Calculated properties

Crystal, Space group, Case, Functional, Remark, Result
Zr5C2As3, "R-3m, #166", -, MACE-MPA-0 (machine-learned potential), without LO-TO splitting, top zone-centre optical mode 505 cm⁻¹
PtCo3GeSi3, Pm, +2.4% biaxial strain in the (001) plane, MACE-MPA-0 (machine-learned potential), -, total energy per atom referenced to zero strain 12.64 meV/atom; mean biaxial stress (tension positive) 6.334 GPa
cubic perovskite SrCrO3, Pm-3m, -, WC, doubtful, N(E) within ~0.4 eV of EF 0.522 states/eV per atom
Ga3AlP2As2, "Cm, #8", -, HSE06@PBE, -, calculated smallest valence-to-conduction band gap at the same k-point 2.081 eV